First-principles data

Q: What does r²SCAN ΔSCF give for an O atom (neighbours Ga at 1.88 Å (which has 4 O), In at 2.13 Å (6 O), In at 2.15 Å (5 O); 2.44 Å from the defect) at an O vacancy holding one H (charge +1; as H on metal; the missing O was bonded to 3 In and 1 Zn; nearest metals In at 2.1 Å, In at 2.1 Å, In at 2.5 Å, Zn at 2.7 Å and Ga at 3.1 Å) in amorphous InGaZnO4 generated with a cooling rate of 3 K/ps (remark: not checked against measurements; a learned potential made the glass; without the cell's charged background, about 0.2 eV higher per unit of positive charge)?
A: The O 1s core-level shift (CLS) from the mean O binding energy in the pristine film is -0.18 eV.